Simulation summary

4H-silicon carbide, S<sub>C</sub>-S<sub>C</sub>, 4H host, defect with charge 0 and Cs point-group symmetry by HSE06 at r2SCAN's lattice -> mean separation of the defect's sulfur atom from 3 neighbouring silicon atoms 2.159 Å